{"compound": "Ti3P2Se", "space_group": "P63/mmc", "method": "r²SCAN", "E_hull (compound itself excluded from the hull) [meV atom⁻¹]": 56, "DOS at EF [per eV per atom]": 0.56}
{"compound": "Be10O7N2", "space_group": "P3m1, #156", "method": "r²SCAN", "E_hull (compound itself excluded from the hull) [meV atom⁻¹]": 44, "cohesive energy per atom [eV/atom]": 6.02}
{"compound": "Ta2MgO4", "space_group": "Pnnm, #58", "method": "r²SCAN", "remark": "with spin-orbit coupling", "E_hull (compound itself excluded from the hull) [meV atom⁻¹]": 53}
{"compound": "Bi5TiLa3", "space_group": "P63/mcm, #193", "method": "r²SCAN", "E_hull (compound itself excluded from the hull) [meV atom⁻¹]": -1, "DOS at EF [per eV per atom]": 0.33}
{"compound": "ZnTcTi3", "space_group": "I4mm, #107", "method": "r²SCAN", "E_hull (compound itself excluded from the hull) [meV atom⁻¹]": 20, "DOS at EF [per eV per atom]": 0.89}
{"compound": "Re4W3Al4NaO27", "space_group": "Pmc21, #26", "method": "r²SCAN", "E_hull (compound itself excluded from the hull) [meV atom⁻¹]": 44, "cohesive energy per atom [eV/atom]": 6.06, "DOS at EF [per eV per atom]": 0.09}
{"compound": "InZn2SbO6", "space_group": "R3, #146", "method": "HSE", "E_hull (compound itself excluded from the hull) [meV atom⁻¹]": 41}
{"compound": "PbHfO3", "space_group": "R-3", "method": "r²SCAN", "E_hull (compound itself excluded from the hull) [meV atom⁻¹]": 56}
{"compound": "Al2Ga3Ni8Mn2Si", "space_group": "R-3m, #166", "method": "r²SCAN", "E_hull (compound itself excluded from the hull) [meV atom⁻¹]": 39, "DOS at EF [per eV per atom]": 0.47}
{"compound": "C2H4B7N7", "space_group": "Pm, #6", "method": "r2SCAN+rVV10", "E_hull (compound itself excluded from the hull) [meV atom⁻¹]": 10}
{"compound": "LaBO3", "space_group": "Cmcm", "method": "r²SCAN", "E_hull (compound itself excluded from the hull) [meV atom⁻¹]": 42}
{"compound": "Ti2MgBi2PbO9", "space_group": "P3c1, #158", "method": "HSE", "remark": "with spin-orbit coupling", "E_hull (compound itself excluded from the hull) [meV atom⁻¹]": 42}
{"compound": "wurtzite lithium fluoride", "method": "r²SCAN", "E_hull (compound itself excluded from the hull) [meV atom⁻¹]": 32}
{"compound": "Al6Ba3Si2O16", "space_group": "C2, #5", "method": "r²SCAN", "E_hull (compound itself excluded from the hull) [meV atom⁻¹]": 37}
{"compound": "MgSrNa", "space_group": "P3m1, #156", "method": "r²SCAN", "E_hull (compound itself excluded from the hull) [meV atom⁻¹]": 36, "DOS at EF [per eV per atom]": 0.63}
{"compound": "Ba3Zn2Ga4", "space_group": "Cmmm", "method": "r²SCAN", "E_hull (compound itself excluded from the hull) [meV atom⁻¹]": 35}
{"compound": "LNO327 (La3Ni2O7)", "space_group": "P21/m, #11", "method": "r2SCAN+U", "E_hull (compound itself excluded from the hull) [meV atom⁻¹]": 3}
{"compound": "Ta3W4GeSi13", "space_group": "I4mm", "method": "r2SCAN+rVV10", "E_hull (compound itself excluded from the hull) [meV atom⁻¹]": 43, "DOS at EF [per eV per atom]": 0.17}
{"compound": "W7N", "space_group": "Amm2, #38", "method": "r²SCAN", "E_hull (compound itself excluded from the hull) [meV atom⁻¹]": 82, "DOS at EF [per eV per atom]": 0.46}
{"compound": "Be12SiB6", "space_group": "Cm, #8", "method": "r²SCAN", "E_hull (compound itself excluded from the hull) [meV atom⁻¹]": 36, "DOS at EF [per eV per atom]": 0.10}
{"compound": "SnRu4TaYGe", "space_group": "P4/mmm, #123", "method": "r²SCAN", "E_hull (compound itself excluded from the hull) [meV atom⁻¹]": 86, "cohesive energy per atom [eV/atom]": 5.99}
{"compound": "Ti4Ta4C5N3", "space_group": "R-3m", "method": "r²SCAN", "E_hull (compound itself excluded from the hull) [meV atom⁻¹]": 30, "DOS at EF [per eV per atom]": 0.33}
{"compound": "Hf6Al6Ga6ScLa6Ca6SbO48", "space_group": "P1, #1", "method": "r²SCAN", "E_hull (compound itself excluded from the hull) [meV atom⁻¹]": 16}
{"compound": "Lu3Pb2Li3Te8", "space_group": "R-3m, #166", "method": "r2SCAN+rVV10", "E_hull (compound itself excluded from the hull) [meV atom⁻¹]": 42}